Calculated properties

Task: estimate the PBEsol on HSE06 geometries result for Sn incorporated on the Zn sublattice neighboring Ag incorporated on the Zn sublattice in zincite (ZnO) (charge +2, spin 1/2, about C1 symmetry, nucleus: Zn with 4 O at 1.94 to 2.00 Å, 3.05 Å from the atom with the most spin) (remark: the sign means little, as η is near 1).
Answer: eQV_zz/h (⁶⁷Zn) -6.40 MHz

Task: estimate the DD-PBE0 on HSE06 geometries result for Zn incorporated on the Al sublattice neighboring Ga incorporated on the Al sublattice in corundum (Al2O3) (charge 0, spin 1/2, about C1 symmetry, nucleus: Zn with 5 O at 1.91 to 2.16 Å, part of the defect, 2.26 Å from the atom with the most spin) (remark: HSE06, which gave the structure, may spread the hole too far).
Answer: eQV_zz/h (⁶⁷Zn) 24.4 MHz and Voronoi atomic spin population ρ 0.043 electrons